First-principles data

r2SCAN-D4/SMD//B3LYP-D4 gives Si-N bond breaking by F⁻(aq) in SiCN modeled as a Si(OH)$_3$-NHSi(CH$_3$)$_3$ cluster (3 further explicit waters, etchant at 1 mol/L, associative path) (remark: this method missed its lab check; the change with temperature is unreliable; ωB97M-V's Si-N barriers are far below those from measured etch rates) a decadic logarithm of the Eyring–Polanyi rate per bond in s⁻¹ at 80 °C with etchant at 1 mol dm⁻³ of 3.0.